{"compound": "ZrAg2", "space_group": "Cmcm", "method": "DFT-r2SCAN", "atomic volume [Å3/atom]": 19}
{"compound": "ThNpS3", "space_group": "Pnma", "method": "DFT-r2SCAN", "atomic volume [Å3/atom]": 23}
{"compound": "HgAs2", "space_group": "P-3m1", "method": "r2SCAN+rVV10", "atomic volume [Å3/atom]": 27}
{"compound": "Na4Sc3CrTe8", "space_group": "R-3m", "method": "r2SCAN+rVV10", "atomic volume [Å3/atom]": 28}
{"compound": "Rb2YbMgSb2", "space_group": "P-4m2", "method": "r2SCAN+rVV10", "atomic volume [Å3/atom]": 36}
{"compound": "SrLa4Sb5", "space_group": "Immm", "method": "r2SCAN+rVV10", "atomic volume [Å3/atom]": 35}
{"compound": "Y4RhIn", "space_group": "F-43m", "method": "DFT-r2SCAN", "atomic volume [Å3/atom]": 27}
{"compound": "K8PbTe6", "space_group": "I-42m", "method": "r2SCAN+rVV10", "atomic volume [Å3/atom]": 37}
{"compound": "SrTbAuTe3", "space_group": "Cmcm", "method": "r2SCAN+rVV10", "atomic volume [Å3/atom]": 30}
{"compound": "Cs2Pd2RhS4", "space_group": "Fmmm", "method": "r2SCAN+rVV10", "atomic volume [Å3/atom]": 26}
{"compound": "Ba2IrGa6", "space_group": "P-3m1", "method": "DFT-r2SCAN", "atomic volume [Å3/atom]": 24}
{"compound": "Y2Ni4CuP3", "space_group": "P-4m2", "method": "DFT-r2SCAN", "atomic volume [Å3/atom]": 14}
{"compound": "Li4ZrRuO6", "space_group": "C2", "method": "DFT-r2SCAN", "atomic volume [Å3/atom]": 10}
{"compound": "ZrTi5Zn4", "space_group": "P4/mmm", "method": "DFT-r2SCAN", "atomic volume [Å3/atom]": 16}
{"compound": "Ba3Zn4Al2", "space_group": "C2/m", "method": "DFT-r2SCAN", "atomic volume [Å3/atom]": 28}
{"compound": "Zr5Sn3Te", "space_group": "P6_3/mcm", "method": "DFT-r2SCAN", "atomic volume [Å3/atom]": 23}